DFT results

compound, symmetry, case, functional, remark, result
Fe₁₃Ge₂(100), P1̄, -, r2SCAN, -, work function φ 4.33 eV
KUO3, Pm-3m, (110) surface, r2SCAN, -, surface formation energy 1.00 J m-2
ZnBe₃Te₄(110), P4̄3m, -, r²SCAN+rVV10, -, surface formation energy 0.53 J m-2
Ca2Fe7O11, C2/m, -, r2SCAN, not an altermagnet, maximum spin polarization of the current over all directions 0.00 %; maximal altermagnetic spin-splitting energy 0.00 eV; average altermagnetic (AM) splitting of opposite-spin bands 0.000 eV
HgSnBi₂, P4/mmm, -, r²SCAN+rVV10, -, "excess of occupied over unoccupied states in the immediate vicinity of E_F -1.7 %; min(DOS just below E_F, DOS just above E_F) 0.46 per eV per atom"
Ba₂MnF₆(112̄1), P3̄m1, -, r²SCAN+U, perhaps lowered by a distortion, surface formation energy 0.54 J m-2
Co₃ZnC, Pm3̄m, -, r2SCAN, not an altermagnet, maximum spin polarization of the current over all directions 0.00 %; maximal altermagnetic spin-splitting energy 0.00 eV; average altermagnetic (AM) splitting of opposite-spin bands 0.000 eV
Ir6Ga3Sn2B2, P-62m, -, the RPA on formation and cohesion (on r²SCAN's orbitals), -, atomisation energy per atom within the random phase approximation (RPA) 5.74 eV/atom